C$_{10}$H$_{22}$Cl$_{2}$N$_{2}$O$_{4}$ (#2) by r2SCAN+rVV10 => formation enthalpy -0.43 eV/atom
GaInSe$_{3}$ (#36) by r2SCAN+rVV10 => formation enthalpy -0.69 eV/atom
TiNb2Ge6 (C222) by r²SCAN => formation enthalpy -0.36 eV/atom
half-Heusler BiPdSc by r²SCAN => formation enthalpy -0.91 eV/atom
V$_{5}$NaSe$_{8}$ (#8) by r²SCAN => formation enthalpy -1.03 eV/atom
C$_{6}$H$_{12}$Ga$_{4}$O$_{18}$P$_{6}$ (#2) by r2SCAN+rVV10 => formation enthalpy -1.44 eV/atom
Sr$_{3}$H$_{5}$Br (#63) by r²SCAN => formation enthalpy -0.96 eV/atom
Ti$_{2}$PdAgF$_{11}$ (#12) by r²SCAN => formation enthalpy -2.86 eV/atom
V$_{2}$TiNa$_{2}$O$_{6}$ (#12) by r2SCAN+U => formation enthalpy -2.61 eV/atom
BaZnCl4 (Pnna) by r2SCAN+rVV10 => formation enthalpy -2.23 eV/atom
Ga$_{4}$CuIrSc$_{2}$ (#38) by r²SCAN => formation enthalpy -0.68 eV/atom
MgAc$_{2}$PbO$_{6}$ (#14) by r²SCAN => formation enthalpy -2.77 eV/atom